DFT results

TM gives SrPbBi2 in P4/mmm a V/N of 31.0 Å3/atom.

SOGGA gives hexagonal Sc2Mn3Fe in P63/mmc, No. 194 a V/N of 13.2 Å3/atom.